First-principles data

| Compound | System | Functional | Remark | Stacking energy relative to AbbA BaaB [meV per unit cell] | Interlayer distance between facing atomic planes [angstrom] |
|---|---|---|---|---|---|
| bilayer of GaSe-type Ga2SeTe (Se-Ga-Ga-Te from the bottom) on GaSe-type Ga2SeTe (Te-Ga-Ga-Se from the bottom) midway between AbbA BaaB and AbbA CbbC stacking | sites lettered from the bottom, anions in capitals | optB86b-vdW | not checked against measurements; sensitive to the choice of valence shells | 12.67 | 3.272 |